{"compound": "amorphous organosilicate dielectric (SiCOH) averaging 0.67 methyl groups per silicon atom (simulated as Si27C18O45H54)", "system": "one H2 molecule, single-cell bottleneck, center-to-nearest-atom distance 2.01 Å in the pristine glass, closest gas–glass approach 2.38 Å between H and H", "method": "rev-vdW-DF2 on r²SCAN+rVV10 geometries", "remark": "not checked against measurements; the glass is a bond-switching model; the top is approximate, as no saddle converged", "barrier to permeation (highest point of the easiest path through the glass, relative to the free gas) [eV]": 0.05, "barrier to diffusion (highest point of the easiest path through the glass, relative to the lowest site) [eV]": 0.16}
{"compound": "amorphous SiO2", "system": "one H2 molecule, at one cell's bottleneck, in a ring of 7 Si and 7 O atoms, centred 2.27 Å from the nearest atom of the undisturbed glass, closest contact H to O 2.11 Å", "method": "rev-vdW-DF2 on r²SCAN+rVV10 geometries", "remark": "not checked against measurements; a learned potential made the glass", "barrier to permeation (highest point of the easiest path through the glass, relative to the free gas) [eV]": 0.36, "barrier to diffusion (highest point of the easiest path through the glass, relative to the lowest site) [eV]": 0.51}